Bi2Sb4Se4Te5 [Cm], 2D form, 2-layer / r²SCAN+D3(BJ) (remark: doubtful) / ionization energy: 4.8 eV
ordered Hg0.4Zn0.6Se (100) surface [Imm2], 8.2 Å slab / HSE06 / ionization energy: 6.1 eV
In3GaPAs3 (010) surface [Cm], 10.5 Å slab / PBEsol+D3 / ionization energy: 4.9 eV
BeHgZn2S4 (11-20) surface [R3m], 7.5 Å slab / vdW-DF2 / ionization energy: 6.3 eV
CdIn4As4Se (11-20) surface [R3m], 6.5 Å slab / SOGGA / ionization energy: 4.9 eV
Mg5CdS6 (010) surface [C2/m], 5.5 Å slab / PBEsol / ionization energy: 4.4 eV
Rb2MnHgCl6 [R-3], (10-10) surface, 8.4 Å film / r²SCAN+rVV10 (remark: not the ground state) / ionization energy: 5.6 eV
Cd4SnS5 (110) surface [I4/mmm], 10.9 Å slab / r²SCAN+SOC / ionization energy: 4.6 eV
BaSeS [Cmcm], 2D form, 1-layer-thick film / rev-vdW-DF2 / ionization energy: 4.9 eV
Na2Li2PbSb2, (10-11)-oriented film, roughly 8 angstroms thick, using the ordered phase's crystallographic axes / HSEsol / ionization energy: 3.9 eV
VOF3 [P21/c], sheet, 2 layers / HISS / ionization energy: 12.2 eV
InAlBP3 [P3m1], (11-20) surface, 5.6 Å film / rMS-RPBEl / ionization energy: 4.9 eV
KBa2BiO5 (010) surface [Immm], 12.9 Å slab / r2SCAN / ionization energy: 4.9 eV
Cs2PdI2Cl4 (100) surface [I4/mmm], 12.1 Å slab / r2SCAN / ionization energy: 6.6 eV
BaGd2PdO5 (101) surface [P4/mbm], 4.4 Å slab / HSE06 / ionization energy: 4.7 eV
AcCuF6 (11-20) surface [R-3m], 3.6 Å slab / r2SCAN / ionization energy: 8.8 eV
γ-H4NBr [P4/nmm], 2D form, 1-layer-thick film / r²SCAN+D3(BJ) / ionization energy: 7.4 eV
CuIrS2 (100) surface [P2/m], 17.7 Å slab / vdW-DF2 / ionization energy: 4.0 eV
SrSnS2 (010) surface [Cm], 11.7 Å slab / PBEsol / ionization energy: 3.7 eV
HfSSe, neutral hafnium monovacancy (VHf) (next to 2 S and 4 Se) in a sheet, 36-atom simulation cell / PBEsol / ionization energy: 5.9 eV
BaHOBr (010) surface [Pnma], 4.3 Å slab / PBEsol+D3 / ionization energy: 6.3 eV
Cd2ZnSe3, (110)-oriented film, t_film ≈ 8 Å, surface ∥ parent {21-30}_hex, Te replacing the outermost Se / LDA / ionization energy: 5.9 eV
Pb3Sn3S2Se4 [P-3m1], (10-10) surface, 3.6 Å film / LDA / ionization energy: 4.8 eV
Fr4OCl2, (100) film, about 14 Å thick (on the ordered crystal's own axes), with Rb for the outermost Fr / HSE06 / ionization energy: 2.7 eV
CaSnS2 (100) surface [P4/nmm], 8.1 Å slab / PBEsol / ionization energy: 4.8 eV
Rb2NiBr5 (100) surface [I4mm], 18.6 Å slab / HISS / ionization energy: 7.4 eV
BaSiF6 (001) surface [Fm-3m], 12.8 Å slab / r2SCAN / ionization energy: 8.7 eV
Ca2BiF (001) surface [P21/c], 3.4 Å slab / HISS / ionization energy: 4.0 eV
MgInBr3 (010) surface [Pnma], 3.9 Å slab / r²SCAN+rVV10 / ionization energy: 6.5 eV
Pb5Sn2S7 (010) surface [P-1], 13.0 Å slab / HSE06 / ionization energy: 4.6 eV
LaZnPO (100) surface [P4/nmm], 12.0 Å slab / r²SCAN+rVV10 / ionization energy: 4.0 eV
LiC2HO2 (010) surface [P-1], 9.4 Å slab / PBEsol / ionization energy: 6.3 eV